Simulation summary

Crystal	System	Method	Remark	C_Q(¹⁷O) [MHz]
a-InGaZnO4 at a low density of 5.53 g/cm³	O atom (bonded to 1 In, 1 Ga and 1 Zn; 3.42 Å from the defect) at an O vacancy (charge 0; the missing O was bonded to 1 Ga and 3 Zn; nearest metals Zn at 1.7 Å, Ga at 1.8 Å, Zn at 2.2 Å, Zn at 3.3 Å and Zn at 3.5 Å)	LAK on r²SCAN geometries	such values missed their lab check; a learned potential made the glass	4.31